DFT results

Task: estimate the DFT (PBEsol) result for Co$_{3}$TaTi$_{4}$ in P4/mmm.
Answer: density of states N(E) averaged over approximately E$_{F}$ ± 0.2 eV 1.024 states/eV per atom

Q: What does DFT (PBEsol) give for AgBaGe in P-6m2?
A: The density of states N(E) averaged over approximately E$_{F}$ ± 0.2 eV is 0.947 states/eV per atom, the avg. Fermi velocity v$_{F}$ is 3.183 10⁵ m/s, the Drude ħω_p (rms average over x, y and z) is 3.889 eV, the basal-plane Drude plasma energy ħω_p is 4.477 eV, the c-axis Drude plasma frequency is 2.299 eV and the ρ$_{0λ}$ averaged over transport directions is 15.62 10⁻¹⁶ Ω m².

Task: estimate the DFT (PBEsol) result for Ta$_{4}$Ti in R-3m (biaxially strained by -1.2% in the (0001) plane).
Answer: density of states N(E) averaged over approximately E$_{F}$ ± 0.2 eV 1.546 states/eV per atom, strain energy 4.866 meV/atom and average of the two in-plane principal stresses (tension taken as positive) -3.632 GPa

Q: What does DFT (PBEsol) give for HfTiN2 in Pmma?
A: The density of states N(E) averaged over approximately E$_{F}$ ± 0.2 eV is 0.327 states/eV per atom, the Voigt–Reuss–Hill shear modulus is 157.6 GPa, the polycrystalline Young's modulus (Hill) is 398.2 GPa, the Poisson's ratio (Hill) is 0.263, the v$_{L}$ (polycrystal) is 6.971 km s⁻¹ and the shear sound speed (polycrystalline) is 3.951 km s⁻¹.

Q: What does HISS+SOC give for CuCaSrBa$_{2}$ in P4/mmm?
A: The density of states N(E) averaged over approximately E$_{F}$ ± 0.2 eV is 0.919 states/eV per atom.

Task: estimate the DFT (r2SCAN) result for Al$_{3}$CuFe$_{2}$ in P4/mmm (-0.75% uniaxial deformation along [110]).
Answer: density of states N(E) averaged over approximately E$_{F}$ ± 0.2 eV 0.668 states/eV per atom, largest single-site spin moment (m$_{max}$) 0.051 μB, strain energy 0.704 meV/atom and axial stress under uniaxial loading (tensile positive) -2.363 GPa

Task: estimate the DFT (LDA) result for Ti$_{2}$ZrO in Cmmm.
Answer: density of states N(E) averaged over approximately E$_{F}$ ± 0.2 eV 0.625 states/eV per atom and avg. Fermi velocity v$_{F}$ 3.078 10⁵ m/s

Q: What does DFT (r2SCAN) give for W in Ibam?
A: The density of states N(E) averaged over approximately E$_{F}$ ± 0.2 eV is 0.910 states/eV per atom.

Task: estimate the DFT (r2SCAN) result for A15-type V$_{3}$Ge (-2.4% uniaxial deformation along [110]).
Answer: density of states N(E) averaged over approximately E$_{F}$ ± 0.2 eV 1.306 states/eV per atom, strain energy 2.940 meV/atom and axial stress under uniaxial loading (tensile positive) -3.500 GPa

Task: estimate the WC result for CuCa$_{2}$N$_{2}$ in I4/mmm.
Answer: density of states N(E) averaged over approximately E$_{F}$ ± 0.2 eV 0.684 states/eV per atom

Q: What does DFT (r2SCAN) give for C15 Co$_{2}$Nb in Fd-3m (+2% uniaxial deformation along [111])?
A: The density of states N(E) averaged over approximately E$_{F}$ ± 0.2 eV is 1.496 states/eV per atom, the strain energy is 5.455 meV/atom and the axial stress under uniaxial loading (tensile positive) is 6.740 GPa.

Task: estimate the hybrid DFT (HSE06) result for AlZrN$_{2}$ in I4$_{1}$/amd (at the lattice parameters of NbAlN$_{2}$).
Answer: density of states N(E) averaged over approximately E$_{F}$ ± 0.2 eV 0.171 states/eV per atom

Task: estimate the DFT (LDA) result for AgMgNaF$_{6}$ in P312 (remark: doubtful: a missing or small moment may come from starting with too little spin, or none).
Answer: density of states N(E) averaged over approximately E$_{F}$ ± 0.2 eV 1.051 states/eV per atom

Task: estimate the r2SCAN+D3(BJ) result for GeSi$_{2}$C$_{2}$Sn in P3m1 (shear strain of +3.6% between the [1-100] and [11-20] directions).
Answer: density of states N(E) averaged over approximately E$_{F}$ ± 0.2 eV 0.123 states/eV per atom, strain energy 5.006 meV/atom and σ$_{shear}$ 2.680 GPa

Q: What does DFT (LDA) give for AgRh in P-3m1 (at the lattice parameters of RhPd)?
A: The density of states N(E) averaged over approximately E$_{F}$ ± 0.2 eV is 1.012 states/eV per atom and the avg. Fermi velocity v$_{F}$ is 3.610 10⁵ m/s.

Q: What does hybrid DFT (HSE06) give for CrB-type VB (-2.4% uniaxial deformation along [010])?
A: The density of states N(E) averaged over approximately E$_{F}$ ± 0.2 eV is 0.200 states/eV per atom, the avg. Fermi velocity v$_{F}$ is 4.677 10⁵ m/s, the strain energy is 11.67 meV/atom and the axial stress under uniaxial loading (tensile positive) is -18.17 GPa.